DFT results

According to r2SCAN, the (11-22) surface of ZnGaAlAs2Se [P3m1] has a surface energy of 0.84 J/m2. At the r2SCAN level, AgAuGeSr [No. 63] shows a volume of 23.3 Å³/atom. According to r2SCAN, a (111) slab of Bi<sub>2</sub>Br<sub>6</sub>La<sub>7</sub> [No. 225] has a work function of 2.43 eV. According to PET-MAD, harmonic, on a structure that the potential relaxed and DFT didn't, O<sub>4</sub>SeSn<sub>2</sub> [No. 8] has a lowest optical phonon at Γ (negative if imaginary) by a learned potential of 10 cm⁻¹, a highest phonon at Γ without the LO shift by a learned potential of 760 cm⁻¹, a lowest phonon among the waves that double the cell (negative if imaginary) by a learned potential of -176 cm⁻¹, a most imaginary phonon (negative, or 0 if there is none) by a learned potential of -176 cm⁻¹ and a top of the phonon spectrum by a learned potential of 773 cm⁻¹.